Computed values

- GaAlYN<sub>3</sub> (space group Cc): r2SCAN+rVV10 (remark: doubtful: it includes the strain energy of another functional's geometry) YAl<sub>2</sub>N<sub>3</sub>–YGa<sub>2</sub>N<sub>3</sub> mixing energy (Cmc21 endmembers as reference) 0.632 meV per atom